formula  system  theory  remark  electronic energy difference (singlet minus triplet) [eV]
gaseous WBr4  name: tungsten tetrabromide  r²SCAN-D4//ωB97X-D3(BJ)  the singlet is spin-contaminated, so the true gap is probably about twice this  0.37